Calculated properties

Compound  Symmetry  System  Method  Remark  Result
Cr5Pt  No. 65  -  PBEsol  doubtful  volume 12.3 A^3/atom
MnMoN2  P63/mmc  -  r²SCAN  not the ground state  magnetic moment per atom 1.25 μ_B/atom
Rb2NaRhF6  No. 225  -  PET-OMat-S+D3(BJ) (machine-learned potential)  -  lowest optical-branch frequency at the BZ center (negative for an imaginary mode) 69.19 cm-1
Sc2GaAl  Fm-3m  -  MS-B86bl  -  density of states within about 0.2 eV of the Fermi energy 0.455 states/eV per atom
SnSiO4  No. 13  -  PET-OMat-S (machine-learned potential)  without LO-TO splitting  maximum zone-center phonon frequency (no LO-TO splitting) 801 cm-1
Hg2SnSiSb4  I-4  -  LDA  -  elastic stiffness constant C44 30.30 GPa; ν_H 0.304; polycrystalline longitudinal sound velocity 3.443 km s⁻¹; v_t (polycrystal) 1.826 km s⁻¹; Debye characteristic temperature from elastic data 193.0 K
CaGeP2O8  No. 12  -  PBEsol  -  formation energy -2.40 eV per atom
CoRu3  No. 12  -  r²SCAN  -  theoretical E_gap 0.00 eV
Fe2Ga2S5  P-3m1  +2.4% uniaxial strain along [11-20]  r²SCAN+rVV10  not the ground state; doubtful: the cell may not be fully relaxed  lowest optical-branch frequency at the BZ center (negative for an imaginary mode) -595.9 cm-1
LaCoAl5  No. 123  -  HSE06  -  density of states within about 0.2 eV of the Fermi energy 0.219 states/eV per atom
Ti4CoIrAl4  No. 2  -  HSE06  -  magnetic moment per atom 0.27 μ_B/atom
TiAgGa2  P4/mmm  on the lattice of ZrAgGa2  r²SCAN  -  lowest optical-branch frequency at the BZ center (negative for an imaginary mode) 84.99 cm-1
fluorite-type PtSn2  -  +2.4% biaxial strain in the (110) plane, other dimensions held  r²SCAN  -  lowest optical-branch frequency at the BZ center (negative for an imaginary mode) 106.1 cm-1
Sr2Pt2In  No. 71  -  WC  -  theoretical E_gap 0.00 eV
Mg2Cu3Ge  No. 166  -  PBEsol  -  density of states within about 0.2 eV of the Fermi energy 0.269 states/eV per atom; Drude ħω_p (rms average over x, y and z) 5.995 eV; intraband plasma energy for polarisation parallel to the basal plane 5.848 eV; unscreened plasma frequency along c 6.280 eV; (ρλ)_avg over directions 12.66 10⁻¹⁶ Ω m²; ρ_0λ within the basal plane 13.06 10⁻¹⁶ Ω m²
TaVWSi6  No. 42  -  PBEsol  without LO-TO splitting  maximum zone-center phonon frequency (no LO-TO splitting) 417 cm-1